compound	symmetry	case	theory	result
orthorhombic NiCu5	Amm2, no. 38	(010)-oriented surface, 7.5 Å film	r²SCAN	avg. NN distance rNN 2.422 angstrom; film thickness (nucleus to nucleus) 6.145 angstrom; shortest interatomic contact 2.327 angstrom
hexagonal nickel carbide	P6322, no. 182	(11-20)-oriented surface, 9.0 Å film	r²SCAN	avg. NN distance rNN 1.840 angstrom; film thickness (nucleus to nucleus) 8.065 angstrom; shortest interatomic contact 1.782 angstrom
Ba2Ag2CoO2Se2	I4/mmm	(100) surface, 4.0 Å film	PBEsol	avg. NN distance rNN 2.344 angstrom; film thickness (nucleus to nucleus) 4.789 angstrom; shortest interatomic contact 2.015 angstrom
tetragonal FeAlGe	P4/nmm, no. 129	(001)-oriented surface, 21.9 Å film	r²SCAN	avg. NN distance rNN 2.429 angstrom; film thickness (nucleus to nucleus) 19.28 angstrom; shortest interatomic contact 2.385 angstrom
tetragonal PtCu2Al	I-4m2, no. 119	(100)-oriented surface, 5.6 Å film	r²SCAN	avg. NN distance rNN 2.559 angstrom; film thickness (nucleus to nucleus) 3.705 angstrom; shortest interatomic contact 2.539 angstrom
cubic silver astatide	F-43m, no. 216	(110)-oriented surface, 14.1 Å film	r²SCAN	avg. NN distance rNN 2.895 angstrom; film thickness (nucleus to nucleus) 11.57 angstrom; shortest interatomic contact 2.863 angstrom
trigonal CsCaSbCl6	P312, no. 149	(11-20)-oriented surface, 3.5 Å film	HSE06	avg. NN distance rNN 2.614 angstrom; film thickness (nucleus to nucleus) 3.340 angstrom; shortest interatomic contact 2.463 angstrom
Nb5Al3	-	(101)-cut slab, about 11 Å thick, with Ta for the outermost Nb	PBEsol	avg. NN distance rNN 2.668 angstrom; z_max − z_min of the atomic positions 9.528 angstrom; nearest-neighbour separation between a substitutional atom and the host film 2.670 angstrom
cubic K3WS4	I-43m, no. 217	(001)-oriented surface, 7.6 Å film	r²SCAN	avg. NN distance rNN 2.565 angstrom; film thickness (nucleus to nucleus) 6.276 angstrom; shortest interatomic contact 2.224 angstrom
La2PTe	R3m	(11-20) surface, 17.0 Å film	r²SCAN	avg. NN distance rNN 2.979 angstrom; film thickness (nucleus to nucleus) 15.41 angstrom; shortest interatomic contact 2.801 angstrom
trigonal Cs3ClBr2	P-3m1, no. 164	(10-10)-oriented surface, 13.0 Å film	HSE06	avg. NN distance rNN 3.428 angstrom; film thickness (nucleus to nucleus) 11.61 angstrom; shortest interatomic contact 3.248 angstrom
monoclinic Pd3NiSe8	C2/m, no. 12	2D form, 2 layers	r²SCAN+D3(BJ)	avg. NN distance rNN 2.435 angstrom; z_max − z_min of the atomic positions 7.694 angstrom; average layer spacing d_avg 4.994 angstrom
monoclinic In3Al2P4As	C2, no. 5	(100)-oriented surface, 13.6 Å film	r²SCAN	avg. NN distance rNN 2.417 angstrom; film thickness (nucleus to nucleus) 12.76 angstrom; shortest interatomic contact 2.222 angstrom
trigonal RbLiHgF6	P312, no. 149	(11-20)-oriented surface, 8.1 Å film	PBEsol	avg. NN distance rNN 2.002 angstrom; film thickness (nucleus to nucleus) 7.682 angstrom; shortest interatomic contact 1.794 angstrom
tetragonal Gd2CoAl4Ge2	I4/mmm, no. 139	(100)-oriented surface, 8.2 Å film	PBEsol	avg. NN distance rNN 2.583 angstrom; film thickness (nucleus to nucleus) 6.284 angstrom; shortest interatomic contact 2.340 angstrom
monoclinic PtNi2	C2/m, no. 12	(100)-oriented surface, 7.7 Å film	r²SCAN	avg. NN distance rNN 2.494 angstrom; film thickness (nucleus to nucleus) 6.305 angstrom; shortest interatomic contact 2.451 angstrom
La6GaSn2	P-62m	(10-10) surface, 21.2 Å film	r²SCAN	avg. NN distance rNN 3.225 angstrom; film thickness (nucleus to nucleus) 19.85 angstrom; shortest interatomic contact 3.054 angstrom
tetragonal Ca4YIn5	P4/mmm, no. 123	(110)-oriented surface, 10.7 Å film	r²SCAN	avg. NN distance rNN 3.271 angstrom; film thickness (nucleus to nucleus) 8.684 angstrom; shortest interatomic contact 3.189 angstrom
orthorhombic aluminum selenide	Imm2, no. 44	(110)-oriented surface, 18.1 Å film	HSE06	avg. NN distance rNN 2.341 angstrom; film thickness (nucleus to nucleus) 17.03 angstrom; shortest interatomic contact 2.271 angstrom
CdZn4SeTe4	R3m	(11-20) surface, 8.6 Å film	HSE06	avg. NN distance rNN 2.577 angstrom; film thickness (nucleus to nucleus) 7.582 angstrom; shortest interatomic contact 2.401 angstrom
monoclinic Al3B2P4As	Cm, no. 8	(010)-oriented surface, 3.6 Å film	HSE06	avg. NN distance rNN 2.025 angstrom; film thickness (nucleus to nucleus) 2.510 angstrom; shortest interatomic contact 1.866 angstrom
rhombohedral NiCu3Al3	R3m, no. 160	(11-20)-oriented surface, 5.4 Å film	r²SCAN	avg. NN distance rNN 2.420 angstrom; film thickness (nucleus to nucleus) 4.093 angstrom; shortest interatomic contact 2.328 angstrom
trigonal LiTl2GaF6	P-3m1, no. 164	(11-20)-oriented surface, 5.9 Å film	HSE06	avg. NN distance rNN 2.042 angstrom; film thickness (nucleus to nucleus) 5.136 angstrom; shortest interatomic contact 1.856 angstrom
monoclinic LaMoO4	C2/c, no. 15	(010)-oriented surface, 17.2 Å film	r²SCAN	avg. NN distance rNN 1.949 angstrom; film thickness (nucleus to nucleus) 16.55 angstrom; shortest interatomic contact 1.740 angstrom